First-principles data

At the r2SCAN ΔSCF on r2SCAN+rVV10 geometries level, a surface Mo atom (bonded to 10 Mo, and to C of the adsorbate; level with the adsorbate-free surface's top heavy atom; one of 4 alike) beside reacted HfCp2Me2 (split into C11H13Hf (on Mo) and CH3 (on Mo)) on bare Mo(110) (coverage 0.89 per nm²) (remark: its lab check passed, but had no case like this; other products may be lower) shows a BE(Mo 3d5/2) relative to the Fermi edge with single-line experimental calibration of 227.74 eV, a Mo 3d5/2 core-level shift with respect to the substrate line of -0.16 eV, an initial-state term of ΔE_B(Mo 3d5/2) relative to the substrate line of -0.01 eV and a final-state (screening) contribution to the Mo 3d5/2 binding energy shift from the substrate line of -0.15 eV.